Simulation summary

- sulfur dioxide in I41/amd: r²SCAN+D3(BJ) ΔE relative to Aea2 1203 meV/atom